DFT results

[PBEsol+DMFT] tetragonal NiCaSb2 (P4/nmm, No. 129), (100) face, 4.3 Å film: long-time d-shell moment in the paramagnet (maximum over sites) = 0.094 μ_B, largest instantaneous d-shell magnetic moment = 0.965 μ_B, quasiparticle mass renormalisation = 1.215
[DFT-PBEsol] triclinic Zr4ScN (P-1, No. 2), neutral V_Zr center (14-fold site), 36-atom cell: density of electronic states g(E) within roughly 0.4 eV on either side of the Fermi level = 1.027 states/eV per atom
[DFT-PBEsol] cubic CuSbSe (P2_13, No. 198), Mn_Cu center, 25% Mn: a-axis lattice constant = 6.185 angstrom, avg. dopant–NN distance (6 neighbors) = 2.495 angstrom, volume change per atom = -1.511 %
[PET-OMat-S (machine-learned potential)] orthorhombic Ba2PN3 (Cmcm, No. 63), (110) face, 5.5 Å film: E_surf = 0.7 J m-2
[DFT-r2SCAN] orthorhombic CoFePI (Pmm2, No. 25): density of electronic states g(E) within roughly 0.2 eV on either side of the Fermi level = 0.517 states/eV per atom, avg. Fermi velocity v_F = 3.186 10⁵ m/s
[PET-OMat-S (machine-learned potential)] NiCuAl2 (Fm-3m), (110) surface, 6.2 Å film: E_surf = 1.2 J m-2
[DFT-r2SCAN] tetragonal VTi2C3 (I4/mmm, No. 139), N_C center (next to 5 Ti and 1 V), 6.67% N: a-axis lattice constant = 3.013 angstrom, c-axis length = 12.77 angstrom, avg. dopant–NN distance (6 neighbors) = 2.142 angstrom, volume change per atom = -0.335 %
[DFT-PBEsol] tetragonal NiRu2B2 (P4/mbm, No. 127), Al_Ni center, 1 in 8: energy of substitution = -0.1 eV